The complex formed by a C-for-N substitution and a Zr-for-Al substitution in AlN (charge +1, spin 1/2, about C3v symmetry, nucleus: Al with 3 N at 1.87 to 1.89 Å and 1 C at 1.97 Å, 1.97 Å from the atom with the most spin, mean of 3 alike) was studied in PBEsol on HSE06 geometries (remark: the isotropic part lacks core polarization), where its isotropic ²⁷Al hyperfine coupling a equals -18.3 MHz and its axial ²⁷Al hyperfine coupling b (A∥ = a + 2b) equals 1.51 MHz.